DFT results

Calculations on a Mg atom (in C7H9MgO3; bonded to C, and to 3 O of the surface) of the adsorbed product of the step O-Mg(EtCp)* + O3 → O-Mg(EtCpO3)* (earlier: Mg(EtCp)2 binds at O-H and loses EtCp as EtCpH) on hydroxylated α-cristobalite SiO2(101) (single silanols, 4.9 OH/nm²) (surface coverage 0.61 nm⁻²) with PBEsol ΔSCF on r2SCAN+rVV10 geometries (remark: its lab check passed, but had no case like this; its calibration, in a metal, may not carry over; the product may have lower forms) yield a Mg 2p3/2 core-level binding energy (CLBE, from the surface's pre-adsorption vacuum level, aligned to one measured peak) of 55.92 eV.